DFT results

With PBEsol, we obtain for tetragonal ordered CdSe0.5Te0.5 (space group P-4m2) (+3% uniaxial strain along [100]) a lowest optical phonon at the zone centre (negative if imaginary) of 38.54 cm⁻¹.

With PBEsol, we obtain for orthorhombic Al3LaPd2RhY2 (space group Amm2) (+3% uniaxial strain along [001]) a volume of 20 Å³/atom.

With MACE-MPA-0 (machine-learned potential), we obtain for cubic Co2Ta (space group Fd-3m) (remark: without LO-TO splitting) a highest zone-center phonon frequency of 339 cm-1.

With r2SCAN, we obtain for Nb4Mn4Ni4GaSi3 (space group P-43m) (remark: doubtful) a bulk modulus of 216 GPa.